| Compound | Method | Remark | Result |
|---|---|---|---|
| one adsorbed Ir atom at a B-type step (triangular microfacet) of Ir(111) with an alternating Ir–Co step edge | transition-state theory on r2SCAN+rVV10 with PBEsol's prefactor | this method missed its lab check on barriers; the adatom is metastable, as it's lower once it enters or rearranges the surface; the added element's arrangement is assumed | rate constant k(25 °C) per path for terrace hops 1.1e+06 s⁻¹; rate constant k(100 °C) per path for terrace hops 2.1e+07 s⁻¹; rate constant k(250 °C) per path for terrace hops 6e+08 s⁻¹; rate constant k(400 °C) per path for terrace hops 3.9e+09 s⁻¹ |
| single Cu adatom at a square-microfacet (A-type) step on the Os(0001) surface | transition-state theory on RPBE with r2SCAN+rVV10's prefactor | the same calculation in r2SCAN+rVV10 missed its lab check on barriers | rate constant k(25 °C) per path for terrace hops 1.6e+10 s⁻¹; rate constant k(100 °C) per path for terrace hops 4.3e+10 s⁻¹ |
| single Cu adatom at a square-microfacet (A-type) step on the Ag(111) surface | transition-state theory on PBEsol with r2SCAN+rVV10's prefactor | the same calculation in r2SCAN+rVV10 missed its lab check on barriers | rate constant k(25 °C) per path for terrace hops 6.1e+10 s⁻¹ |
| single Ag adatom at a square-microfacet (A-type) step on the Hf(0001) surface | transition-state theory on PBEsol | the same calculation in r2SCAN+rVV10 missed its lab check on barriers; only a scale, as the barrier is under 3 kT | rate constant k(250 °C) per path for terrace hops 7.1e+10 s⁻¹; rate constant k(400 °C) per path for terrace hops 1.4e+11 s⁻¹ |
| single silver adatom at a close-packed step of Nb(110) | transition-state theory on r2SCAN+rVV10 with PBEsol's prefactor | this method missed its lab check on barriers; the program warned about an electronic state; the slab's magnetism may be an artefact | rate constant k(25 °C) per path for terrace hops 3.3e+07 s⁻¹; rate constant k(100 °C) per path for terrace hops 2.7e+08 s⁻¹; rate constant k(250 °C) per path for terrace hops 2.9e+09 s⁻¹; rate constant k(400 °C) per path for terrace hops 1.1e+10 s⁻¹ |
| a single Sb adatom at an A step (with a square microfacet) of Zn(0001) | transition-state theory on r2SCAN+rVV10 | this method missed its lab check on barriers | rate constant k(25 °C) per path for terrace hops 1.2e+10 s⁻¹; rate constant k(100 °C) per path for terrace hops 3.4e+10 s⁻¹ |
| single Sn adatom at a square-microfacet (A-type) step on the Ni(111) surface | transition-state theory on r2SCAN+rVV10 with RPBE's prefactor | this method missed its lab check on barriers; only a scale, as the barrier is under 3 kT | rate constant k(250 °C) per path for terrace hops 1e+11 s⁻¹; rate constant k(400 °C) per path for terrace hops 1.8e+11 s⁻¹ |
| single Ag adatom at a square-microfacet (A-type) step on the Pd(111) surface | transition-state theory on r2SCAN+rVV10 with PBEsol's prefactor | this method missed its lab check on barriers; the slab's magnetism may be an artefact | rate constant k(25 °C) per path for terrace hops 4.1e+10 s⁻¹ |
| a single In adatom at a B step (with a triangular microfacet) of Al(111) | transition-state theory on PBEsol with r2SCAN+rVV10's prefactor | the same calculation in r2SCAN+rVV10 missed its lab check on barriers; only a scale, as the barrier is under 3 kT | rate constant k(25 °C) per path for terrace hops 2.2e+11 s⁻¹; rate constant k(100 °C) per path for terrace hops 3e+11 s⁻¹; rate constant k(250 °C) per path for terrace hops 4.4e+11 s⁻¹; rate constant k(400 °C) per path for terrace hops 5.3e+11 s⁻¹ |
| a single Zn adatom at an A step (with a square microfacet) of Co(0001) | transition-state theory on RPBE | the same calculation in r2SCAN+rVV10 missed its lab check on barriers; only a scale, as the barrier is under 3 kT | rate constant k(25 °C) per path for terrace hops 2.5e+11 s⁻¹; rate constant k(100 °C) per path for terrace hops 3.4e+11 s⁻¹; rate constant k(250 °C) per path for terrace hops 4.8e+11 s⁻¹; rate constant k(400 °C) per path for terrace hops 5.8e+11 s⁻¹ |
| a single Cr adatom at a close-packed step of Cu(100) | transition-state theory on RPBE with r2SCAN+rVV10's prefactor | the same calculation in r2SCAN+rVV10 missed its lab check on barriers | rate constant k(25 °C) per path for terrace hops 1.8e+06 s⁻¹; rate constant k(100 °C) per path for terrace hops 3.2e+07 s⁻¹; rate constant k(250 °C) per path for terrace hops 8.7e+08 s⁻¹; rate constant k(400 °C) per path for terrace hops 5.4e+09 s⁻¹ |
| one Cu adatom at the triangular-microfaceted B step of the Re(0001) surface | transition-state theory on PBEsol with r2SCAN+rVV10's prefactor | the same calculation in r2SCAN+rVV10 missed its lab check on barriers | rate constant k(25 °C) per path for terrace hops 2.7e+09 s⁻¹; rate constant k(100 °C) per path for terrace hops 1.1e+10 s⁻¹; rate constant k(250 °C) per path for terrace hops 4.9e+10 s⁻¹ |
| a single Bi adatom at a close-packed step of Pt(100) | transition-state theory on RPBE with r2SCAN+rVV10's prefactor | the same calculation in r2SCAN+rVV10 missed its lab check on barriers | rate constant k(25 °C) per path for terrace hops 0.00026 s⁻¹; rate constant k(100 °C) per path for terrace hops 0.40 s⁻¹; rate constant k(250 °C) per path for terrace hops 1700 s⁻¹; rate constant k(400 °C) per path for terrace hops 170000 s⁻¹ |
| single Pt adatom at a square-microfacet (A-type) step on the Au(111) surface | transition-state theory on r2SCAN+rVV10 | this method missed its lab check on barriers | rate constant k(25 °C) per path for terrace hops 8.3e+08 s⁻¹; rate constant k(100 °C) per path for terrace hops 3.8e+09 s⁻¹; rate constant k(250 °C) per path for terrace hops 2.2e+10 s⁻¹; rate constant k(400 °C) per path for terrace hops 5.7e+10 s⁻¹ |